First-principles data

* m-Hf0.5Zr0.5O2 (001) slab in vacuum (P21/c, 8 cation layers), clean slab, Hf planes alternating with Zr planes, in-plane lattice optimized, areas referred to the as-cut slab: HSE06 on r2SCAN+rVV10 geometries (remark: not checked against measurements; the k-mesh can miss a band edge) ionization energy (IE) on the side with the higher vacuum energy 8.40 eV, ionization energy (IE) on the side with the lower vacuum energy 8.23 eV, electron affinity (E_vac − EC), higher-E_vac face 3.22 eV, lower-vacuum-level-side electron affinity 3.05 eV, calculated band gap (counting any surface states) 5.18 eV
* Pca2_1 ZrO2 (100) slab in vacuum (6 cation layers), polar axis: c, adsorbed HCl: 2 per face, cell area: 26 Å²: HSE06 on r2SCAN+rVV10 geometries (remark: not checked against measurements; sensitive to the arrangement of H; the k-mesh can miss a band edge) mean ionization potential (IP) of the top and bottom surfaces 8.61 eV, electron affinity averaged over both surfaces 4.06 eV, calculated band gap (counting any surface states) 4.55 eV
* a free-standing (110) film of 6 cation layers cut from tetragonal (P42/nmc) HfO2, indexed on a 3.6 × 3.6 × 5.2 Å cell, with 2 × (O replaced by NH) on each face per 26 Å² cell: one-shot HSE06 on r2SCAN+rVV10 orbitals and geometries (remark: not checked against measurements; it may have no barrier to the lower form; sensitive to the arrangement of H; only metastable; the k-mesh can miss a band edge) mean ionization potential (IP) of the top and bottom surfaces 5.16 eV, electron affinity averaged over both surfaces 1.43 eV, calculated band gap (counting any surface states) 3.73 eV